Computed values

Formula, Symmetry, System, Functional, Remark, Result
AuAsTe(100), "C2/m, monoclinic", film thickness 11.5 Å, r²SCAN+rVV10, doubtful: it includes the strain energy of another functional's geometry, specific surface energy 0.55 J/m²
ordered Hf0.25Zr0.75Sb0.5P0.5(11-20), "P3m1, trigonal", film thickness 5.7 Å, GGA-PBEsol, -, average nearest-neighbour interatomic distance 2.564 Å; film thickness t from the outermost nuclear positions 4.330 Å; minimum atomic pair distance r_min 2.426 Å